According to PBEsol + defect scattering theory, off-center substitutional C at the Ni site in nickel monosilicide (NiSi) in Pnma (remark: not checked against measurements) has a residual resistivity in the dilute limit (averaged over directions) of 28.9 μΩ cm per at.%.